| Formula | Space group | Theory | Result |
|---|---|---|---|
| EuRu2Ge2 | #139 | r2SCAN | volume per atom 18.5 Å3/atom |
| Ag3ScCl6 | #148 | r2SCAN + SOC | spin-orbit-induced spin splitting in the valence band 0.00 meV; spin-splitting parameter α of the valence band 0.00 eV Å; spin splitting ΔCB 0.00 meV; linear spin-splitting coefficient of the conduction band 0.00 eV Å |
| Sc4Fe7Ge6 | #229 | r2SCAN | volume per atom 14.8 Å3/atom |
| Hf2AlBi3 | #115 | r2SCAN | closest Al–Bi contact distance 2.86 Å; closest Hf–Bi contact distance 3.05 Å |